formula	system	method	remark	log10 k<sub>fwd</sub> (k<sub>fwd</sub> in s⁻¹, adsorbed reactant) at 250 °C
a-HfO<sub>2</sub> with an OH site density of 6.7 sites/nm²	reaction O-[C3H9Si]* + Hf(NO3)4 → O-Hf(NO3)3* + [C3H9Si]NO3 at a full inhibitor layer of (dimethylamino)trimethylsilane (bound by SiMe3(NMe2) + H* → SiC3H9* + C2H7N; 2.5 per nm²), surface cell area 1.19 nm², p = 10 Pa	transition-state theory on rev-vdW-DF2//r2SCAN+rVV10	not checked against measurements; one patch of a glass that a learned potential made; with estimated vibrations	-9.1
a-SiO<sub>2</sub> with an OH site density of 4.1 sites/nm²	reaction O-H* + AlH3(NMe3) → O-AlH2(NMe3)* + H2 (AlH3(NMe3) = trihydrido(trimethylamine)aluminium) at a full inhibitor layer of (dimethylamino)trimethylsilane (bound by SiMe3(NMe2) + H* → SiC3H9* + C2H7N; 2.8 per nm²), less one molecule per cell,, surface cell area 1.45 nm², p = 10 Pa	transition-state theory on ωB97M-V//r2SCAN+rVV10	not checked against measurements; one patch of a glass that a learned potential made; the slab has a lower form; with estimated vibrations	3.4
clean Ru(0001) surface	reaction Cu(dmap)2 → Cu(dmap)* + dmap* (Cu(dmap)2 = bis(1-dimethylamino-2-propoxo)copper), surface cell area 1.57 nm², p = 10 Pa	transition-state theory on optB88-vdW//r2SCAN+rVV10	r2SCAN+rVV10 missed its lab check on sticking probabilities; a higher saddle may lie on the way; the adsorbed molecule has a nearly broken bond; with estimated vibrations	1.9
bare W(110)	reaction [C5H15N2Si]* + Hf(NMe2)4 → NMe2* + [C5H15N2Si]Hf(NMe2)3* (Hf(NMe2)4 = tetrakis(dimethylamido)hafnium) at a full inhibitor layer of tris(dimethylamino)(methyl)silane (bound by SiMe(NMe2)3 → SiC5H15N2* + C2H6N*; 1.3 per nm²), 1.48 nm² cell, gas at 10 Pa	transition-state theory on rev-vdW-DF2//r2SCAN+rVV10	not checked against measurements; from a constrained structure, not a true saddle; with estimated vibrations	-27.4